| Compound | Symmetry | System | Method | Remark | Result |
|---|---|---|---|---|---|
| YLiS2 | P2/m | - | r2SCAN | without LO-TO splitting | highest zone-center phonon 400 cm-1 |
| TaRhCoCu | F-43m | - | PBEsol | - | bulk modulus 246 GPa |
| Sr6AlFeO2 | Fm-3m | -1% uniaxial strain along [111] | MACE-MPA-0 (machine-learned potential) | without LO-TO splitting | highest zone-center phonon 257 cm-1 |
| SnSi7 | Cm | +1.6% biaxial strain in the (001) plane | r2SCAN | without LO-TO splitting | highest zone-center phonon 493 cm-1 |
| CaGa2TiO6 | R3 | - | r²SCAN+D3(BJ)-ATM | - | calculated smallest direct gap 3.713 eV |
| Mn4GaC | I422 | - | HSE06 | not the ground state; doubtful | volume 9.9 Å³/atom |
| Ti5Ru | P4/mmm | - | PET-OMat-S (machine-learned potential) | - | lowest optical phonon at the zone centre (negative if imaginary) 104.4 cm⁻¹ |
| CdSe | Fm-3m | -1.2% biaxial strain in the (110) plane | vdW-DF-cx | - | lowest optical phonon at the zone centre (negative if imaginary) 101.7 cm⁻¹ |